Simulation summary

hybrid DFT (HSE06) predicts that a F interstitial defect in C-type La2O3 (remark: the guest may have taken a host atom's site) has a minimum F–La interatomic distance in charge state +1 of 2.51 Å.